Simulation summary

undercoordinated C site (three Si neighbors, one dangling bond) to which H has been added near the boundary between SiO₂ and the polar planes of 4H-SiC (model 2), 4H-SiC(0001̄) C-face/SiO₂, interface no. 2, 1.0 Å on the semiconductor side by DFT-HSE06 (remark: one site in one model; shallow levels aren't counted; a lower structure may be missing) → stable net charge throughout the forbidden gap of the 4H polytype of SiC 0.00 e
near-interfacial C DB (three back bonds to Si) with added F in a stack of Al₂O₃ on (0001)-face 4H-SiC, 4H-SiC(0001̄) C-face/Al₂O₃, interface no. 2, 1.1 Å on the semiconductor side by HISS (remark: one site in one model; shallow levels aren't counted; a lower structure may be missing; the passivant also bonds to other atoms) → stable net charge throughout the forbidden gap of the 4H polytype of SiC 0.00 e